DFT results

Na-doped Cu Σ5 (310)[001] symmetric tilt grain boundary (fcc) (Γ = 1/0.81 atoms/nm²) was studied in r²SCAN (remark: only its sign was checked against measurements), where its Rice-Wang change in work of separation per solute atom, solute at its most stable site on either fracture surface (negative if embrittling) equals -1.46 eV and its change in the Griffith work of interfacial separation due to the solute (most stable site on either fracture surface) equals -0.29 J/m^2.